Computed values

Within r²SCAN on HSE06 geometries, Sb on Si's site next to interstitial C in diamond cubic Si in Fd-3m (charge +2, spin 1/2, about Cs symmetry, nucleus: Si with 1 C at 1.85 Å and 3 Si at 2.34 to 2.43 Å, 1.85 Å from the atom with the most spin) is found to have a Voronoi atomic spin population ρ of 0.013 electrons.
Within ωB97M-V//ωB97X-D3(BJ), gaseous RuOCl2⁺ (doublet, cation of: dichlorooxoruthenium) is found to have a ΔEel(doublet → quartet) of 0.28 eV.
Within LDA, a rutile TiO2 supercell (8 formula units) with 1 Ge substituting for Ti ((001) film, -2% epitaxial strain, C2/m structure) (remark: not checked against measurements) is found to have an energy cost of straining the stress-free cell of 30.0 meV per formula unit and a mean of the two in-plane principal stresses (tension taken as positive) of -8.4 GPa.
Within r2SCAN, Mo at the Σ5 (310)[001] symmetric tilt grain boundary in fcc Ir (one solute atom per 0.94 nm²) (remark: only its sign was checked against measurements) is found to have a Rice-Wang strengthening energy per solute atom (positive = strengthening, negative = embrittling), solute in its most stable site on either fracture surface of 0.02 eV and a ΔW_sep (solute at its lowest-energy fracture-surface site) of 0.00 J m⁻².
Within transition-state theory with Eckart tunneling on CCSD(T)//ωB97X-D3(BJ), the gas-phase reaction between SiH2Cl2 and NH2 yielding SiHCl2 and NH3 by abstraction (remark: this method's rates of abstraction were about tenfold off measurements) is found to have a log₁₀ of the second-order rate constant (cm³ molecule⁻¹ s⁻¹) in the infinite-pressure limit at 100 °C of -15.5, a log₁₀ of the second-order rate constant (cm³ molecule⁻¹ s⁻¹) in the infinite-pressure limit at 200 °C of -14.9, a log₁₀ of the second-order rate constant (cm³ molecule⁻¹ s⁻¹) in the infinite-pressure limit at 300 °C of -14.5 and a log₁₀ of the second-order rate constant (cm³ molecule⁻¹ s⁻¹) in the infinite-pressure limit at 400 °C of -14.2.
Within harmonic transition-state theory on rev-vdW-DF2, the reaction cyclo[C(CH2CH3)CH2CH2CHCH]* → EtCpH* + H* on Ni(111) (EtCpH: 1-ethylcyclopentadiene) (remark: this method missed its lab check on barriers) is found to have a decadic logarithm of the forward rate coefficient in s⁻¹ at 200 °C of 10.3, a decadic logarithm of the forward rate coefficient in s⁻¹ at 300 °C of 10.7, a decadic logarithm of the forward rate coefficient in s⁻¹ at 400 °C of 11.0 and a log10 of the reverse rate constant in s⁻¹ at 300 °C, per site at unit coverages of 7.5.
Within r²SCAN+rVV10//rev-vdW-DF2, the reaction AlCpCl* → AlCl* + (Cp)* on Al/Rh-terminated RhAl(110) (remark: this method puts whole depositions too far uphill) is found to have a reaction energy for separately adsorbed reactants and products of 0.16 eV.
Within HSE06 on r²SCAN+rVV10 geometries, a free-standing (110) film of 6 cation layers cut from tetragonal (P42/nmc) HfO2 (indexed on a 3.6 × 3.6 × 5.2 Å cell, at -1.5% biaxial strain, bare) (remark: not checked against measurements; it may have no barrier to the lower form; only metastable) is found to have a surface energy (mean of both faces, relative to the equally strained crystal) of 1.74 J m⁻², a total energy referenced to the zero-strain bulk monoclinic phase (space group P21/c) of 637.7 meV per cation and an absolute electrostatic potential energy difference between the vacuum regions on either side of the slab of 0.01 eV.
Within rev-vdW-DF2, a (10-11)-oriented pentatitanium trisilicide surface in P6_3/mcm, no. 193 (outer planes as cut: Si/Ti/TiSi/Ti at depths of 0.0/0.1/0.4/0.8 Å) (remark: not checked against measurements) is found to have a surface energy (at mid-range chemical potentials) of 2.49 J m⁻², a surface energy (Si-poor limit) of 2.58 J m⁻² and a surface energy (Si-rich limit) of 2.41 J m⁻².
Within r2SCAN, a Zn atom (bonded to 4 O; 2.42 Å from the defect) at interstitial H (charge -1; as H on metal; nearest metals Zn at 1.7 Å, Zn at 1.7 Å, Zn at 2.4 Å, Zn at 2.5 Å and Zn at 3.0 Å) in amorphous InGaZnO4 (cooled at 270 K/ps) (remark: not checked against measurements; a learned potential made the glass; usually not the lowest form at this charge; without the cell's charged background, about 0.2 eV higher per unit of positive charge; with the core hole its sign may differ) is found to have an initial-state Zn 1s core-level shift (CLS) from the mean Zn binding energy in the defect-free film of 0.08 eV and a change in the atom's initial-state Zn 1s binding energy on introducing the defect of -0.42 eV.
Within rev-vdW-DF2, the surface dissociation step H2(ad) → 2 H(ad) on rhodium(111) with a pre-existing chlorine coverage of 4.0 atoms per nm² (1.01 nm² of surface per periodic cell) is found to have a TS bond distance of the cleaving H–H bond of 1.19 Å, a magnitude of the imaginary vibrational wavenumber at the saddle point, slab kept rigid of 704 1/cm and a Bader charge on the adsorbate in the transition state (net) of 0.01 e.
Within r²SCAN+rVV10, polar orthorhombic HfO2 (space group 29) with cation-site Ba at 3.12% and compensating O vacancies on 1.56% of the O sublattice ((001) thin film, in-plane biaxial strain +1%, one Hf31BaO63 quasirandom supercell, homogeneous ferroelectric switching along the polar/spacer layer-exchange path) is found to have an average anion displacement during polarization switching, measured against the cations of 0.517 Å and a path-averaged dynamical charge of the anion of -1.91 e.
The reaction O-H* + HfCl4 → O-HfCl3* + HCl at a full inhibitor layer of bis(dimethylamino)dimethylsilane (bound by SiMe2(NMe2)2 + H* → SiC4H12N* + C2H7N; 2.0 per nm²) on β-Si3N4(0001) with 6.0 OH/nm² and 6.0 NH/nm² (cell footprint 1.50 nm²) was studied in HSE06-D3(BJ)//r²SCAN+rVV10 (remark: not checked against measurements; the slab has a lower form), where its energy of the transition state with respect to the separated reactants equals 0.50 eV, its activation energy from the adsorbed state equals 1.38 eV, its change in transition-state energy on inhibition, inhibited minus uninhibited, most favourable site on each surface equals 0.47 eV, its ΔE, separated reactants → adsorbed products equals 0.41 eV and its overall reaction energy, separated reactants to separated products equals 0.46 eV.
A surface Cu atom (bonded to 9 Cu, and to O of the adsorbate; level with the adsorbate-free surface's top heavy atom; one of 6 alike) beside reacted HO2 (split into OH (on Cu) and O (on Cu)) on bare Cu(111) (coverage 1.14 per nm²) was studied in PBEsol ΔSCF on r²SCAN+rVV10 geometries (remark: other products may be lower), where its Cu 2p3/2 XPS peak position on a Fermi-referenced binding-energy scale calibrated with one measured line equals 932.43 eV and its ΔBE(Cu 2p3/2) vs. the substrate peak equals -0.38 eV.
Within r²SCAN+rVV10//rev-vdW-DF2, CH2CC(a) → CH2C(a) + C(a) on the ruthenium (0001) surface (remark: the same calculation in rev-vdW-DF2 missed its lab check) is found to have a barrier height from the adsorbed reactant to the transition state of 1.01 eV.
Within a collision-limit estimate on ωB97M(2)//PBE0-D3(BJ), the gas-phase reaction [InH2Et]2 → 2 InH2Et (remark: not checked against measurements) is found to have a log10 of an upper bound on the high-pressure rate constant in s⁻¹ at 200 °C of 8.1, a log10 of an upper bound on the high-pressure rate constant in s⁻¹ at 300 °C of 10.1 and a log10 of an upper bound on the high-pressure rate constant in s⁻¹ at 400 °C of 11.6.
Within RPBE//rev-vdW-DF2, MoO2(acac)2 adsorbed on Mo(111) (acac: acetylacetonate) (remark: the same calculation in rev-vdW-DF2 missed its lab check on binding energies; some starts fell apart, so it may be short-lived) is found to have a harmonic-oscillator adsorption free energy at 10 Pa, 200 °C of -1.64 eV, a harmonic-oscillator adsorption free energy at 10 Pa, 300 °C of -1.26 eV and a harmonic-oscillator adsorption free energy at 10 Pa, 400 °C of -0.89 eV.
a (101)-oriented nickel monosilicide surface in Pnma, no. 62 (outer planes as cut: Ni/Ni/Ni/Ni at depths of 0.0/0.1/1.4/1.5 Å, axes: 5.2 × 3.4 × 5.6 Å) was studied in r²SCAN+rVV10//rev-vdW-DF2 (remark: not checked against measurements), where its surface energy (at mid-range chemical potentials) equals 3.97 J m⁻².
Within r2SCAN, an O atom (bonded to 3 In and 1 Ga at 2.00 to 2.23 Å) in amorphous In-Ga-O with In:Ga = 1:2 (sample 2, generated by quenching, no defect introduced) (remark: such values missed their lab check; a learned potential made the glass) is found to have a ¹⁷O NMR quadrupolar coupling parameter C_Q of 1.67 MHz and a η (EFG) of 0.72.
A top Zn atom (originally bonded to 4 F and 1 O) carrying 1 CF3COO (the surface has 1 F fewer) on fluorinated wurtzite ZnO(10-10), with 11.9 F per nm² (1.34 nm² cell) was studied in r²SCAN+rVV10 (remark: the surface is metastable, as it has a lower form), where its atoms-in-molecules (AIM) Bader charge of Zn equals 1.44 e, its total ligand charge from Bader analysis equals -0.71 e, its outward shift of the Zn atom equals -0.04 Å, its smallest bond length linking the zinc atom to the surface equals 1.94 Å and its remaining surface coordination of the Zn atom, ligands excluded equals 4.
C on Ge's site in zinc-blende GeSi in F-43m (ordered model, neutral) was studied in r²SCAN + T-matrix and Boltzmann transport (remark: this method missed its lab check; the real, disordered material conducts heat much less well), where its phononic thermal conductivity at 300 K with 1 × 10¹⁷ defects per cubic centimeter equals 128 W/(m·K), its phonon heat conductivity for 1 × 10¹⁸ defects per cubic centimetre at 300 K equals 126 W/(m·K), its phonon contribution to the thermal conductivity at 300 K with 1 × 10¹⁹ defects per cm³ equals 116 W/(m·K), its κL at 300 K with 1 × 10²⁰ defects/cm³ equals 74.3 W/(m·K) and its phonon thermal conductivity at 300 K and a defect density of 1 × 10²¹ cm⁻³ equals 28.9 W/(m·K).
Within optB88-vdW//rev-vdW-DF2, an N,N'-dimethylacetamidinate adlayer on the (0001) surface of cobalt (0.85 nm² cell, Me-amd: N,N'-dimethylacetamidinate) (remark: not checked against measurements) is found to have an average formation energy ΔE_form per adsorbed species at 1.2 adsorbates/nm², with gaseous CH4, NH3 and H2 as references of 3.04 eV, an average formation energy ΔE_form per adsorbed species at 2.4 adsorbates/nm², with gaseous CH4, NH3 and H2 as references of 3.08 eV and an average formation energy ΔE_form per adsorbed species at 3.5 adsorbates/nm², with gaseous CH4, NH3 and H2 as references of 3.32 eV.
Within CCSD(T)//ωB97X-D3(BJ), the gas-phase dissociative electron attachment e⁻ + Si(nPr)Cl3 → SiCl3⁻ + nPr (remark: not checked against measurements) is found to have a thermodynamic threshold (T = 0 K) of 1.02 eV.
Within r²SCAN+rVV10, wurtzite AlN with Sc on 41.7% of the cation sites ((0001) film at -2% biaxial strain, one quasi-random Al28Sc20N48 cell, uniform polarization reversal through the layered hexagonal structure) is found to have a half of the polarisation reversal 2P_s along the c-axis of 117.1 μC/cm², an average anion displacement during polarization switching, measured against the cations of 1.150 Å and a path-averaged dynamical charge of the anion of -2.96 e.